Computed values

* Sr4Fe3O10 (I4/mmm): r2SCAN+U calculated bandgap 0.00 eV
* ErBiTe3 (R3m): r2SCANh (remark: 4f levels left out) calculated bandgap 1.71 eV